DFT results

rhombohedral ordered Mg₀.₈Hg₀.₂S (R3m) / Boltzmann equation in the hybrid HSE06 / fractional contribution of the wave-like channel to κ_ph at T = 300 K (BTE, HSE06 force constants) 2.22 % / anisotropy factor κ_lat(max)/κ_lat(min) at T = 300 K from the BTE with the HSE06 hybrid functional 7.18 / lowest principal lattice thermal conductivity (LTC) at 300 K from an HSE06 phonon BTE calculation 1.49 W/mK / mean frequency-normalised phonon linewidth at 300 K from HSE06 Boltzmann transport 1.73 % / HSE06 lattice thermal conductivity κ_lat at 300 K, averaged over x, y and z 7.6 W/mK
monoclinic AlF₂O₆V₃ (C2/m) / Boltzmann equation in the hybrid HSE06 / fractional contribution of the wave-like channel to κ_ph at T = 300 K (BTE, HSE06 force constants) 1.57 % / mean relative phonon linewidth at 300 K (HSE06) 0.9 %